{"compound": "HfZrSnSe6", "space_group": "P312", "method": "HSE06+D3(BJ)", "mean atomic volume [Å3/atom]": 24.3}
{"compound": "ZnGa4P4S", "space_group": "R3m", "system": "at the lattice parameters of CdGa4P4S", "method": "DD-PBE0", "computed direct band gap [eV]": 1.991}
{"compound": "HgZn3Se3Te", "space_group": "P3m1", "method": "PET-OMat-S (machine-learned potential)", "elastic constant C44 [GPa]": 17.72, "VRH Poisson's ratio": 0.319, "longitudinal sound velocity v_l (polycrystalline) [km/s]": 3.485, "v_t (polycrystal) [km/s]": 1.795, "Debye temperature (elastic) [K]": 200.3}
{"compound": "NiGe3Se2Te2", "space_group": "Cm", "system": "at the lattice parameters of SnGe3Se2Te2", "method": "PBEsol+DMFT", "largest local d moment surviving at long times in the paramagnet [μ_B]": 0.432, "maximum instantaneous local moment of a d shell [μ_B]": 1.041, "m*/m_band": 1.529}
{"compound": "Pd2AuSn2", "space_group": "P-3m1", "method": "HISS+SOC", "density of states N(E) averaged over approximately E_F ± 0.2 eV [states/eV per atom]": 0.262}
{"compound": "Be2SSe", "space_group": "I-42d", "system": "+1.6% strain along the [100] axis, no transverse cell relaxation", "method": "r²SCAN", "average distance from each atom to its closest neighbor [angstrom]": 2.159, "distance from beryllium to the closest atom in its first coordination shell [angstrom]": 2.132, "maximum distance from Be to its first-shell neighbors [angstrom]": 2.240}
{"compound": "AlScZr2", "space_group": "Pmm2", "method": "GGA-PBEsol", "bulk modulus B_0 [GPa]": 86}
{"compound": "Mg2Cd3S4Se", "space_group": "Imm2", "method": "GGA-PBEsol", "lowest zone-center optical phonon frequency (negative if imaginary) [1/cm]": 38.65, "mean high-frequency relative permittivity": 5.483, "n_avg (long-wavelength limit, mean over directions)": 2.341}
{"compound": "KAlC2O6", "space_group": "R-3", "method": "AM05", "computed direct band gap [eV]": 5.050}
{"compound": "MgLi2SiSe4", "space_group": "Pmn21", "method": "r²SCAN", "remark": "doubtful", "effective mass of electrons [m_0]": 0.29}
{"compound": "Co8Al3C", "space_group": "P422", "method": "PBEsol+SOC", "computed band gap [eV]": 0.00}
{"compound": "Sn2Ge4SiC", "space_group": "Fmm2", "system": "ε_[001] = +0.8%, uniaxial", "method": "GFN1-xTB (tight binding)", "remark": "without LO-TO splitting", "highest Γ-point phonon frequency [1/cm]": 503}
{"compound": "Na3Sr3AsSb2", "space_group": "P-62m", "system": "at 6 GPa", "method": "GGA-PBEsol", "lowest zone-center optical phonon frequency (negative if imaginary) [1/cm]": 99.27}
{"compound": "SrPtAl2", "space_group": "R3m", "method": "r²SCAN", "mass per unit volume [g cm⁻³]": 5.941, "average distance from each atom to its closest neighbor [angstrom]": 2.702, "cell length a [angstrom]": 4.367, "cell parameter along the c axis [angstrom]": 17.09, "avg. NN distance at the Sr site (11 neighbors) [angstrom]": 3.452}
{"compound": "LaLuNb2O8", "space_group": "Cm", "method": "GGA-PBEsol", "mean atomic volume [Å3/atom]": 13.2}
{"compound": "ferroelectric LiNbO3", "space_group": "R3c", "system": "biaxially strained by +1% in the (0001) plane", "lab value": "unstrained LiNbO3 (R3c): density 4.7 g/cm³ (single crystal, Li-deficient); unstrained LiNbO3 (trigonal, R3c): a = 5.15 Å (298 K)", "method": "r²SCAN", "cell length a [angstrom]": 5.189, "cell parameter along the c axis [angstrom]": 13.81, "mass per unit volume [g cm⁻³]": 4.575, "average distance from each atom to its closest neighbor [angstrom]": 1.921, "distance from lithium to the closest atom in its first coordination shell [angstrom]": 2.081, "maximum distance from Li to its first-shell neighbors [angstrom]": 2.249}